Simulation summary

Within r2SCAN+SOC, P$_\text{i}^{×}$ in As2 B1 In2 P1 [Imm2, No. 44] (30-atom supercell, referenced to the pure elements) (remark: doubtful: it includes the strain energy of another functional's geometry) is found to have a defect formation energy of -1.06 eV. Within GAM, Zr4Co [Ibam] is found to have a density of states within about 0.2 eV of the Fermi level of 1.336 states/eV per atom. The (001) surface of Ti3Rh [Cmcm] (17.5 Å film) was studied in rVV10, where its work function equals 4.43 eV. Within HSE06 hybrid DFT, Ba3 O9 Pb1 Zr2 [P$\bar{3}$m1, No. 164] is found to have a calculated band gap of 4.57 eV. Within DFT-LDA, the (110) surface of SnHgS2 [P-1] (9.2 Å film) is found to have a work function of 5.05 eV. the Au1 La2 O1 P2 (110) surface [C2/m, No. 12] (d$_{slab}$ = 4.0 Å) was studied in vdW-DF-C09, where its ionization potential equals 4.11 eV. Mg3Y2Co2 [P2/m] was studied in r2SCAN meta-GGA, where its lattice constant a equals 3.709 Å, its lattice constant b equals 3.889 Å, its lattice constant c equals 10.61 Å, its density equals 4.062 g/cm³, its mean distance to the nearest neighbour equals 2.731 Å and its mean distance from Y to its 6 nearest neighbours equals 2.861 Å. Zn$_\text{Au}$ in Au [Im$\bar{3}$m, No. 229] (1-in-54 replacement) was studied in GGA-PBEsol, where its substitution energy equals -0.53 eV. Within r2SCAN meta-GGA, Li$_\text{Al}$ in Al12 W1 [Im$\bar{3}$, No. 204] (1-in-48 replacement) is found to have a density of states within about 0.4 eV of the Fermi level of 0.350 states/eV per atom. Within MACE-MPA-0 (machine-learned potential), Br$_\text{Ge}$ (site 1 of 2) in ST12 Ge (1-in-48 replacement) is found to have a substitution energy of 0.01 eV. the Ag1 Ba1 Mg1 (100) surface [I4/mmm, No. 139] (d$_{slab}$ = 9.4 Å) was studied in N12 (remark: doubtful), where its density of states within about 0.2 eV of the Fermi level equals 0.718 states/eV per atom. Within GGA-PBEsol, Co1 Fe1 Ni5 Pt1 [P4/mmm, No. 123] is found to have a density of states within about 0.4 eV of the Fermi level of 1.150 states/eV per atom, a spin polarisation near the Fermi level of -53.77 % and a largest spin moment on one atom of 2.843 μB.